We ran r2SCAN on Li2MnBr2Cl2 (Pmm2) (periodic 2/2 multilayer) and found that its electron band mass is 1.75 m₀.
When Ru2BC (P-6m2) (3 + 3 superlattice) is calculated with RPA@r²SCAN, the formation enthalpy is 0.13 eV per atom.
We ran HSE06 on Sc2TaNbN4 (P3m1) (periodic 3/3 multilayer) and found that its formation enthalpy is -1.70 eV per atom.
When SnGeO4 (Cmmm) (1 + 1 superlattice) is calculated with PBEsol, the Hill shear modulus is 105.1 GPa, the Hill Young's modulus E_H is 270.3 GPa, the Poisson's ratio ν_H in the Hill approximation is 0.286, the polycrystalline P-wave velocity is 7.318 km/s, the aggregate shear-wave velocity V_S is 4.008 km/s and the Debye temperature Θ_D from the average sound velocity is 601.9 K.
When SrPt2Ge (R-3m) is calculated with rev-vdW-DF2 (remark: doubtful: it includes the strain energy of another functional's geometry), the formation enthalpy is -0.68 eV per atom.
We ran MACE-MPA-0 (machine-learned potential) on Mg4PdPtCu6 (R-3m) (periodic 1/1 multilayer) and found that its Hill shear modulus is 44.81 GPa, its Hill Young's modulus E_H is 116.9 GPa, its elastic stiffness coefficient c11 is 161.3 GPa, its elastic stiffness coefficient c12 is 66.72 GPa, its elastic stiffness coefficient c13 is 64.88 GPa and its elastic stiffness coefficient c33 is 182.2 GPa.
We ran SevenNet-l3i5 (machine-learned potential) on Sc4InGaS2 (P-6m2) (periodic 1/1 multilayer) and found that its Hill shear modulus is 35.49 GPa, its Hill Young's modulus E_H is 94.09 GPa, its highest zone-center phonon frequency of the computed cell is 365.6 cm-1, its Poisson's ratio ν_H in the Hill approximation is 0.326, its polycrystalline P-wave velocity is 5.573 km/s and its aggregate shear-wave velocity V_S is 2.835 km/s.
We ran r2SCAN on CaPd2SiP (I4mm) and found that its formation enthalpy is -0.91 eV per atom.
We ran r2SCAN on WMoRu2 (P4/mmm) and found that its formation enthalpy is 0.08 eV per atom.
When VRh (P4/mmm) is calculated with r2SCAN, the near-Fermi-level density of states (DOS, window half-width ≈ 0.4 eV) is 1.045 states/eV per atom.
We ran LDA on TaNb2In (P2/m) (1 + 1 superlattice) and found that its near-Fermi-level density of states (DOS, window half-width ≈ 0.4 eV) is 0.737 states/eV per atom.
When Ca2ZrSiO6 (P4/mmm) (periodic 1/1 multilayer) is calculated with MACE-MPA-0 (machine-learned potential), the formation enthalpy is -3.02 eV per atom.
We ran PBEsol on MoP (Pnma) (remark: doubtful: the average over energy may be far from the value at the Fermi level itself, and can even change the other way) and found that its near-Fermi-level density of states (DOS, window half-width ≈ 0.4 eV) is 0.574 states/eV per atom.
When Cu6InSn (P4/nmm) (periodic 2/2 multilayer) is calculated with vdW-DF-C09, the formation enthalpy is 0.05 eV per atom.
When HfTiWAl2Ga (P2/m) (2 + 2 superlattice) is calculated with rSCAN (remark: doubtful: it includes the strain energy of another functional's geometry), the formation enthalpy is -0.35 eV per atom.
When VZnAlGa (I-4m2) (periodic 3/3 multilayer) is calculated with MS-PBEl, the computed electronic band gap is 0.00 eV.